Calculated properties

At the B3LYP-D4/C-PCM level, the intermediate in the aqueous cleavage of the Si-O bond of Si(CH(CH3)2)(OH)2-OSiH3 (a cluster model of a low-k film or a silane's monolayer) by water (3 further explicit waters, in pure water, associative path; at this point: adduct) shows a Si–O distance to the leaving group of 1.772 Å. At the B3LYP-D4/C-PCM level, the first transition state in the aqueous cleavage of the Si-O bond of SiH2(SiH3)-OH (a cluster model of silicon) by H3PO4 (3 further explicit waters, etchant at 1 mol/L, associative path; at this point: Si-O forms and H transfer) shows a Si–O distance to the leaving group of 1.850 Å, an imaginary frequency magnitude of 510 cm⁻¹, a Si···O distance for the bond being formed of 2.003 Å and an angle θ between the incipient bond and the bond to the leaving group (LG) of 175 deg. According to B3LYP-D4/C-PCM, the second intermediate in the aqueous cleavage of the Si-O bond of Si(OH)3-OSi(OH)F2 (a cluster model of SiO2) by water (helped by H3PO4) (3 further explicit waters, etchant at 1 mol/L, associative path; at this point: adduct) has a Si–O distance to the leaving group of 1.782 Å. According to B3LYP-D4/C-PCM, the third transition state in the aqueous cleavage of the Si-O bond of Si(OH)3-OGe(OH)3 (a cluster model of SiGe's oxide) by HF with H3O⁺ (3 further explicit waters, etchant at 1 mol/L, its parts already together, associative path; at this point: Si-O breaks) has a Si–O distance to the leaving group of 2.299 Å and an imaginary frequency magnitude of 112 cm⁻¹. According to B3LYP-D4/C-PCM, the second transition state in the aqueous cleavage of the Si-O bond of Si(OH)3-OSn(OH)3 (a cluster model of a silicate of Sn) by OH⁻ (3 further explicit waters, etchant at 1 mol/L, associative path; at this point: Si-O breaks) has a Si–O distance to the leaving group of 2.230 Å and an imaginary frequency magnitude of 147 cm⁻¹. According to B3LYP-D4/C-PCM, the fourth transition state in the aqueous cleavage of the Si-O bond of SiF3-OSiH3 (a cluster model of SiO2) by NH3 (3 further explicit waters, etchant at 1 mol/L, associative path; at this point: Si-O breaks) has a Si–O distance to the leaving group of 2.827 Å and an imaginary frequency magnitude of 60 cm⁻¹. According to B3LYP-D4/C-PCM, the second transition state in the aqueous cleavage of the Si-O bond of Si(OH)2-O in the ring Si(OH)2O(SiH2O)3 (a cluster model of SiO2) by water (helped by H3PO4) (3 further explicit waters, etchant at 1 mol/L, associative path; at this point: H transfer) has a Si–O distance to the leaving group of 1.888 Å and an imaginary frequency magnitude of 583 cm⁻¹. According to B3LYP-D4/C-PCM, the third intermediate in the aqueous cleavage of the Si-O bond of SiF3-OH by OH⁻ (3 further explicit waters, etchant at 1 mol/L, associative path; at this point: adduct) has a Si–O distance to the leaving group of 2.039 Å.